Simulation summary

At the LAK on r2SCAN geometries level, an O atom (bonded to 2 In, 1 Ga and 1 Zn at 2.04 to 2.16 Å) in amorphous InGaZnO$_4$ cooled from the melt at 270 K/ps (defect-free, quenched sample 1) (remark: such values missed their lab check; a learned potential made the glass) shows a ¹⁷O quadrupole coupling C_Q (eQV_zz/h) of -1.76 MHz.
According to RPBE//rev-vdW-DF2, Mo/N-terminated β-Mo$_2$N(001) with adsorbed MoO(HCl)NCl$_3$ (remark: the same calculation in rev-vdW-DF2 missed its lab check; some starts fell apart, so it may be short-lived) has an energy of formation from Mo(s), HCl(g), NH$_3$(g), H$_2$O(g) and H$_2$(g) of -2.68 eV.
According to HSE06 ΔSCF on r2SCAN geometries, a Ga atom (with a share of the trapped electrons; neighbours O at 1.87, 1.87 and 1.98 Å; nearest metal In at 2.71 Å; 2.09 Å from the defect) at an O vacancy holding one H (charge -1; as H on metal; the missing O was bonded to 1 Ga and 2 Zn; nearest metals Zn at 2.0 Å, Zn at 2.0 Å, Ga at 2.1 Å, In at 2.6 Å and Ga at 3.3 Å) in amorphous oxide with a metal composition of In:Ga:Zn = 5:1:3 (remark: not checked against measurements; a learned potential made the glass; metals trap two of the electrons, and in HSE06 such forms are almost never as stable as charge +1; without the cell's charged background, about 0.2 eV higher per unit of positive charge) has a Ga 2p chemical shift in binding energy, referenced to the average of all Ga sites in the defect-free film of -0.14 eV.
According to r2SCAN, Hf5Pd9P7 (Amm2) (r2SCAN structure, axes a < c < b) has a G/A (ballistic) across (111) of 0.160 ×10¹⁵ S/m².